DFT results

formula, space group, case, functional, remark, result, measured
Pd4Se, P-421c, +1% biaxial strain in the (001) plane, LDA (VWN), -, density of states within about 0.2 eV of the Fermi energy 0.487 states/eV per atom, -
GeSnS4, I-4, -, GGA-PBEsol, -, directional harmonic mean hole mass ⟨1/mh*⟩⁻¹ 0.568 m₀; Voigt–Reuss–Hill shear modulus 10.15 GPa; modulus of elasticity (Hill average) 25.35 GPa; elastic stiffness constant C11 31.14 GPa; elastic stiffness constant C12 0.16 GPa, -
CdMgS2, R3m, +0.5% equibiaxial strain in (0001), HSE06@PBE, -, calculated smallest direct gap 2.751 eV, -
Hf3Si3N8, Imm2, -, PET-OMat-S+D3(BJ) (machine-learned potential), -, mean atomic volume 11.3 Å³ per atom, -
Li2TaNbO6, R-3, "ε_[11-20] = -3%, uniaxial", HSE06@PBE, -, calculated smallest direct gap 4.849 eV, -
MgZnPI, -, "sheet, +3% uniaxial strain in its plane, at right angles to a shortest lattice vector, other dimensions held", LDA, without LO-TO splitting, highest phonon wavenumber at q = 0 (without LO–TO splitting) 434 cm⁻¹, -
SiGe, R-3m, constrained to the SiSn lattice, PET-MAD-S 1.6 (machine-learned potential), -, incompressibility 23 GPa, -
Co7Si4, P-6m2, ferromagnetic, r²SCAN, -, net magnetization 0.52 Bohr magnetons per atom, -
Heusler LiNi2Sn, -, -, MACE-MPA-0 (machine-learned potential), -, formation energy per atom -0.28 eV per atom, -
HfSiO4, I-4m2, -, r²SCAN, -, calculated bandgap energy 4.51 eV, HfSiO4 (amorphous): band gap = 6.0 eV
YSb3Te6, Cm, constrained to the BiSb3Te6 lattice, LDA, doubtful: the gap is so narrow that the bands may be inverted, directional harmonic mean hole mass ⟨1/mh*⟩⁻¹ 0.157 m₀, -
GeSi2, Imm2, at 2 GPa, AM05, -, softest optical mode frequency at q = 0 (negative if unstable) 96.48 cm⁻¹, -
AlN, -, "ε_[11-20] = +1%, uniaxial", GW (G0W0@PBE), -, calculated bandgap energy 5.72 eV, unstrained AlN (P63mc): band gap = 6.28 eV
VTaNbC3, P-3m1, "P-3m1 ordering, 33% unlike pairs", r²SCAN, -, density of states within about 0.4 eV of the Fermi energy 0.395 states/eV per atom; total energy with respect to the P3m1-ordered phase -0.656 meV atom⁻¹, -
WReS3Te, P3m1, -, MACE-MPA-0 (machine-learned potential), doubtful: it includes the strain energy of another functional's geometry, formation energy per atom -0.32 eV per atom, -
Mo, -, -, optB88-vdW, -, elastic stiffness constant C44 95.51 GPa, "C44 = 110 GPa (single crystal, 293 K, ultrasonic)"
Pb4S2SeTe, R3m, "under biaxial strain of -3% in the (0001) plane, other dimensions fixed", MACE-MPA-0 (machine-learned potential), -, E_strain 17.64 meV atom⁻¹; average in-plane stress (σxx + σyy)/2 (tensile > 0) -3.362 GPa, -
CrB-type SrSi, -, -, GGA-PBE, without LO-TO splitting, highest phonon wavenumber at q = 0 (without LO–TO splitting) 335 cm⁻¹, -
Cs4Mn3CoF12, R-3m, -, PBE+U, -, net magnetization 0.10 Bohr magnetons per atom, -
ScGaO3, R32, -1.2% equibiaxial strain in (0001), r²SCAN, -, mean atomic volume 10.5 Å³ per atom, -
Ge5Si3, P3m1, +1.2% uniaxial strain along [1-100], GGA-PBEsol, doubtful: the gap is so narrow that the bands may be crossed or inverted, calculated smallest direct gap 0.063 eV, -
Fe2GeS4, Fd-3m, -0.8% biaxial strain in the (001) plane, PET-OMat-S (machine-learned potential), -, E_strain 1.326 meV atom⁻¹; average in-plane stress (σxx + σyy)/2 (tensile > 0) -1.611 GPa, -
Tl5CrO4, Pmmn, -, PBE+U, -, mean atomic volume 25.9 Å³ per atom, -
GdLaPt4, F-43m, -, GGA-PBE, -, highest spin magnetic moment among all atomic sites 6.900 μ_B, -